First-principles data

Compound & Space group & System & Theory & Remark & Result \\
\hline
LiZnPO$_{4}$ & I$\bar{4}$, No. 82 & arsenic incorporated on the phosphorus sublattice, substitution level 1/5 & SevenNet-0+D3(BJ) (machine-learned potential) & - & energy of substitution 4.02 eV \\
Nb$_{5}$S$_{4}$ & I4/m, No. 87 & (101) facet, thickness t = 12.5 Å & HSE06 & doubtful: it includes the strain energy of another functional's geometry & surface energy per unit area 1.51 J/m2 \\
Ta$_{3}$Zn$_{2}$N & P4$_{1}$32, No. 213 & hafnium incorporated on the tantalum sublattice, substitution level 1/12 & HSE06 & doubtful: it includes the strain energy of another functional's geometry & energy of substitution -0.22 eV \\
BaAgGa3 & I4mm & (100) surface, 4.5 Å film & LDA & doubtful: it includes the strain energy of another functional's geometry & surface energy per unit area 1.01 J/m2 \\
MoSn5 & I4/mcm & neutral Sn-on-Mo antisite, 24-atom cell & HISS & - & density of states within about 0.4 eV of the Fermi energy 0.342 states/eV per atom \\
Ta$_{2}$CS$_{2}$ & - & neutral vacancy on the carbon sublattice in a sheet, 35-atom supercell, referenced to the pure elements & GGA-PBEsol & doubtful & energy of formation 2.11 eV \\
Hg$_{3}$Se$_{2}$Te & Cc, No. 9 & (010) facet, thickness t = 6.7 Å & GGA-PBEsol & - & theoretical minimum direct band gap 0.730 eV \\
Al$_{5}$Si & P$\bar{6}$2m, No. 189 & (10$\bar{1}$0) facet, thickness t = 16.9 Å & HSE12s & - & density of states within about 0.2 eV of the Fermi energy 0.371 states/eV per atom \\